## amorphous In-Ga oxide (In:Ga = 1:5), Ga atom (bonded to 4 O; 3.57 Å from the defect) at an O vacancy (charge +2; the missing O was bonded to 3 Ga; nearest metals Ga at 1.6 Å, Ga at 2.4 Å, Ga at 3.1 Å, In at 3.3 Å and Ga at 3.6 Å)
r2SCAN results
remark: not checked against measurements; a learned potential made the glass; includes a lasting rearrangement of the glass; without the cell's charged background, about 0.2 eV higher per unit of positive charge; with the core hole its sign may differ
initial-state Ga 1s binding-energy shift (relative to its element's mean in the defect-free film): 0.38 eV
initial-state Ga 1s binding-energy shift (relative to the same atom without the defect): -0.18 eV

## amorphous form of Ga$_2$O$_3$, Ga atom (bonded to 5 O; 2.81 Å from the defect) at an O vacancy holding one H (charge -1; as H on metal; the missing O was bonded to 3 Ga; nearest metals Ga at 1.4 Å, Ga at 1.7 Å, Ga at 2.1 Å, Ga at 3.1 Å and Ga at 3.5 Å)
r2SCAN results
remark: not checked against measurements; a learned potential made the glass; metals trap two of the electrons; without the cell's charged background, about 0.2 eV higher per unit of positive charge; with the core hole its sign may differ
initial-state Ga 1s binding-energy shift (relative to its element's mean in the defect-free film): -0.37 eV
initial-state Ga 1s binding-energy shift (relative to the same atom without the defect): -0.23 eV

## a-GaZnO (Ga:Zn = 2:1), Ga atom (neighbours O at 1.87, 1.87 and 1.93 Å; H at 1.55 Å; nearest metal Zn at 2.80 Å; 1.55 Å from the defect) at an O vacancy holding two H (charge 0; as two H on metals; the missing O was bonded to 2 Ga and 1 Zn; nearest metals Ga at 1.7 Å, Ga at 1.9 Å, Zn at 2.0 Å, Zn at 3.0 Å and Ga at 3.1 Å)
r2SCAN results
remark: not checked against measurements; a learned potential made the glass; with the core hole its sign may differ
initial-state Ga 1s binding-energy shift (relative to its element's mean in the defect-free film): -0.06 eV
initial-state Ga 1s binding-energy shift (relative to the same atom without the defect): -0.40 eV

## a-GaZnO (Ga:Zn = 1:1), Ga atom (bonded to 4 O; 3.58 Å from the defect) at an O vacancy (charge 0; the missing O was bonded to 2 Ga and 1 Zn; nearest metals Ga at 1.5 Å, Ga at 1.7 Å, Ga at 3.5 Å, Ga at 3.6 Å and Zn at 3.6 Å)
r2SCAN results
remark: not checked against measurements; a learned potential made the glass; includes a lasting rearrangement of the glass; with the core hole its sign may differ
initial-state Ga 1s binding-energy shift (relative to its element's mean in the defect-free film): -0.07 eV
initial-state Ga 1s binding-energy shift (relative to the same atom without the defect): -0.06 eV